Calculated properties

Crystal; Space group; Method; Remark; Structural energy difference relative to the I4̄ form [meV per atom]
ZnIn₂Se₄; No. 227; r²SCAN+D3(BJ); doubtful: it includes the strain energy of another functional's geometry; 30.62
LiH₂N; No. 138; r²SCAN+D3(BJ); doubtful: it includes the strain energy of another functional's geometry; 25.97
Cu₂ZnPbS₄; No. 121; WC; doubtful: it includes the strain energy of another functional's geometry; 0.72
defect stannite ZnGa₂S₄; -; PBEsol+D3; doubtful: it includes the strain energy of another functional's geometry; 5.05
wurtzite-stannite Ag₂ZnSnS₄; -; DFT-PBE; doubtful: it includes the strain energy of another functional's geometry; 10.99